First-principles data

Formula & System & Functional & Remark & Result \\
\hline
InGaZnO4 in the amorphous state & Zn atom (neighbours O at 1.89, 2.01 and 2.10 Å; H at 1.66 Å; nearest metal Ga at 3.02 Å; 1.66 Å from the defect) at an O vacancy holding one H (charge -1; as H on metal; the missing O was bonded to 1 Ga and 2 Zn; nearest metals Ga at 1.8 Å, Zn at 2.1 Å, In at 2.5 Å, Zn at 3.0 Å and Zn at 3.4 Å) & r2SCAN & such values missed their lab check; a learned potential made the glass; metals trap two of the electrons, and in HSE06 such forms are almost never as stable as charge +1; includes a lasting rearrangement of the glass & quadrupole coupling C_Q of ⁶⁷Zn -22.1 MHz; field-gradient asymmetry η 0.70 \\
indium zinc oxide (amorphous, 1 In per 3 Zn) & Zn atom (bonded to 4 O at 1.97 to 2.07 Å), pristine, quenched model 4 & HSE06 on r2SCAN geometries & such values missed their lab check; a learned potential made the glass & quadrupole coupling C_Q of ⁶⁷Zn 13.4 MHz \\
amorphous In-Ga-Zn oxide (In:Ga:Zn = 2:1:2) & Zn atom (bonded to 4 O; 3.20 Å from the defect) at interstitial H (charge +1; as a hydroxyl; nearest metals Zn at 2.5 Å, Zn at 2.6 Å, In at 2.8 Å, Zn at 2.9 Å and Zn at 3.0 Å) & LAK on r2SCAN geometries & such values missed their lab check; a learned potential made the glass & quadrupole coupling C_Q of ⁶⁷Zn 20.6 MHz \\
amorphous In-Ga-Zn oxide (In:Ga:Zn = 5:1:6) & Zn atom (bonded to 4 O; 3.58 Å from the defect) at an O vacancy holding one H (charge +1; as H on metal; the missing O was bonded to 1 In, 1 Ga and 1 Zn; nearest metals Ga at 1.8 Å, In at 2.0 Å, Zn at 2.8 Å, In at 3.4 Å and Zn at 3.7 Å) & r2SCAN & such values missed their lab check; a learned potential made the glass & quadrupole coupling C_Q of ⁶⁷Zn 18.5 MHz; field-gradient asymmetry η 0.27 \\
amorphous In-Ga-Zn oxide (In:Ga:Zn = 1:1:4) & Zn atom (bonded to 4 O; 2.94 Å from the defect) at an O vacancy holding one H (charge -1; as H on metal; the missing O was bonded to 4 Zn; nearest metals Zn at 1.5 Å, Zn at 1.7 Å, In at 2.1 Å, Zn at 2.7 Å and Zn at 3.3 Å) & LAK on r2SCAN geometries & such values missed their lab check; a learned potential made the glass; it may ionize in a larger cell; metals trap two of the electrons, and in HSE06 such forms are almost never as stable as charge +1 & quadrupole coupling C_Q of ⁶⁷Zn -14.8 MHz \\
amorphous In-Ga-Zn oxide (In:Ga:Zn = 1:1:2) & Zn atom (bonded to 4 O; to 5 O without the defect; 3.49 Å from the defect) at interstitial H (charge +1; as a hydroxyl; nearest metals Zn at 2.2 Å, Zn at 2.5 Å, Zn at 2.5 Å, In at 2.7 Å and Zn at 3.1 Å) & r2SCAN & such values missed their lab check; a learned potential made the glass & quadrupole coupling C_Q of ⁶⁷Zn -24.1 MHz; field-gradient asymmetry η 0.79 \\
a-InGaZnO (In:Ga:Zn = 5:1:3) & Zn atom (bonded to 5 O; 3.82 Å from the defect) at an O vacancy holding two H (charge +2; as one H on metal and a hydroxyl; the missing O was bonded to 3 In and 1 Ga; nearest metals Ga at 1.8 Å, In at 2.3 Å, In at 2.3 Å, In at 2.3 Å and In at 3.5 Å) & r2SCAN & such values missed their lab check; a learned potential made the glass & quadrupole coupling C_Q of ⁶⁷Zn -6.6 MHz; field-gradient asymmetry η 0.43 \\
gallium zinc oxide (amorphous, 1 Ga per 5 Zn) & Zn atom (bonded to 4 O; 2.11 Å from the defect) at an O vacancy (charge +2; the missing O was bonded to 4 Zn; nearest metals Zn at 2.1 Å, Zn at 2.3 Å, Zn at 2.3 Å, Zn at 2.4 Å and Zn at 2.9 Å) & r2SCAN & such values missed their lab check; a learned potential made the glass & quadrupole coupling C_Q of ⁶⁷Zn 41.6 MHz; field-gradient asymmetry η 0.73 \\